Q: What does r2SCAN meta-GGA give for Ga on As's site near the interface of Al2O3 on As-terminated GaAs(001) (9.4 Å into the GaAs from interface 2, the lower As-terminated (001) face of GaAs against Al2O3, at a site bonded to 4 Ga) (remark: one site in one model; one charge is only metastable; not converged with the cell's size; the same calculation in HSE06 missed its lab check)?
A: The defect transition level (+1/0) above E_V of GaAs is -0.18 eV.

Task: estimate the HSE06 hybrid DFT result for H interstitial near the interface between HfO2 and Ga-terminated GaAs(001) (2.5 Å into the GaAs from interface 2, the lower cation-terminated (001) face of GaAs against HfO2, bonded to 1 As at charge +1, bonded to 1 Ga at charge -1) (remark: one site in one model; a metastable level; this method missed its lab check).
Answer: defect transition level (+1/0) above E_V of GaAs 1.20 eV, E_CBM(GaAs) − ε(+1/0) 0.05 eV, (+1/0) charge transition level above the a-HfO2 VBM 3.41 eV, depth of the (+1/0) defect level below the conduction band edge of amorphous HfO2 2.15 eV, defect transition level (0/-1) above E_V of GaAs 0.25 eV and E_CBM(GaAs) − ε(0/-1) 1.00 eV

Task: estimate the r2SCAN meta-GGA result for an As vacancy near the interface of pseudomorphic Al0.25Ga0.75As on GaAs(001) (z = 5.0 Å into Al0.25Ga0.75As, with z = 0 at interface 1, site surrounded by 1 Al and 3 Ga nearest neighbours) (remark: one site in one model; the defect moves or rebonds away from this site; includes a wider rearrangement of the stack; not converged with the cell's size; the same calculation in HSE06 missed its lab check).
Answer: defect transition level (-1/-3) above E_V of GaAs 0.76 eV

Task: estimate the HISS result for P vacancy near the interface of coherently strained In0.5Ga0.5P on GaAs(001) (z = 3.5 Å into In0.5Ga0.5P, with z = 0 at interface 1, site surrounded by 2 Ga and 2 In nearest neighbours) (remark: one site in one model; the same calculation in HSE06 missed its lab check).
Answer: defect transition level (+1/0) above E_V of GaAs 1.05 eV and defect transition level (0/-1) above E_V of GaAs 1.21 eV